First-principles data

Q: What does HSE06 give for ordered Ga0.75Al0.25P0.5As0.5 (space group Pmm2)?
A: The calculated electronic band gap is 1.89 eV.

Q: What does WC give for β-BeO ((100) biaxial strain, ε = +1.2%)?
A: The calculated electronic band gap is 7.00 eV.
Experiment gives unstrained BeO (wurtzite, P63mc) a band gap of 10.63 eV (77 K, direct).

Q: What does HSE06 give for RhPdSrGe2 (space group I-4m2)?
A: The calculated electronic band gap is 0.00 eV.

Task: estimate the HSE06 result for PbGe2Si5 (space group Cm).
Answer: calculated electronic band gap 0.48 eV